DFT results

ωB97M-V//r2SCAN+rVV10 with a CCSD(T) cluster correction run on alpha-cristobalite SiO2 (101) surface, single silanol coverage 4.9 /nm², reaction O-H* + SiMe3(OMe) + MeNH2 → O-SiMe3* + MeOH + MeNH2 (first ligand exchange), 1.63 nm² cell (remark: not checked against measurements) finished: adsorption energy of both molecules together, before reaction, negative if bound = -1.60 eV, energy change on going from the separated reactants to the separated products = -0.28 eV, energy of reaction from isolated reactants to adsorbed products, before any product desorbs = -1.53 eV, energy required to desorb both gaseous products = 1.25 eV
ωB97M-V//r2SCAN+rVV10 run on β-Si3N4 (0001) surface with NH2 and NH densities of 6.0 and 6.0 nm⁻², respectively, reaction N-MoCl4* + NH3 + NH3 → N-MoCl3(NH2)* + NH3·HCl (co-reactant's ligand exchange; following N-H* + MoCl5 → N-MoCl4* + HCl; the grafted Mo is bonded to one N of the surface; one surface proton has also moved), 1.50 nm² cell (remark: not checked against measurements) finished: adsorption energy of both molecules together, before reaction, negative if bound = -1.36 eV, energy of reaction from isolated reactants to adsorbed products, before any product desorbs = -0.63 eV
HSE06-D3(BJ)//r2SCAN+rVV10 run on hydrogen-terminated silicon (110) with one Si-H bond per top-layer atom, etch step (*Si)(*SiH)2SiF + HF(g) + HF(g) → (*SiH)2SiF2 + *SiH + HF(g) (HF breaking the Si-Si back bond, with a second HF as the proton's relay), 1.25 nm² cell (remark: not checked against measurements) finished: total binding energy of the two coadsorbed reactants relative to the free molecules and surface (negative if bound) = -0.66 eV, ΣE(isolated products) − ΣE(isolated reactants) = -0.79 eV, ΔE_rxn from isolated reactants to adsorbed products (before desorption) = -1.02 eV, desorption energy of the gas-phase product = 0.23 eV